r2SCAN predicts that AuCu2Zn in I-4m2 has a bulk modulus B0 of 149 GPa.